Mn2P2As3BrCl2 in Cm by r2SCAN+rVV10 (remark: doubtful: it includes the strain energy of another functional's geometry) → E_f -0.51 eV atom⁻¹